{"formula": "TaN", "sg": "P6̄m2, No. 187", "case": "cleavage through a sheet of F on N sites in the (10-10) plane, WC-type structure, 2.95 F per nm² or 1 per 4 primitive surface cells, neutral cell, cleaved between planes 1.70 Å apart, N-terminated on one side and Ta-terminated on the other", "xc": "RPBE on rescaled r2SCAN geometries", "remark": "not checked against measurements; may be of another magnetic state; the clean faces are a reconstruction, which may need heat to form", "change in the relaxed work of separation per F atom (its segregation energy from the crystal to the new surface, negative if it embrittles) [eV]": -4.47, "relative change in the relaxed work of separation (from the pure crystal's) [%]": -71.1, "relaxed work of separation (both faces together) [J/m²]": 0.842}